{"compound": "Sc2NH", "space_group": "P3m1", "method": "r2SCAN", "magnetic moment [μ_B/atom]": 0.2}